Calculated properties

When the (100) surface of AuAlS2 (Pna21) is calculated with r2SCAN, the adsorption energy of intact H₂ (r²SCAN) is -0.06 eV.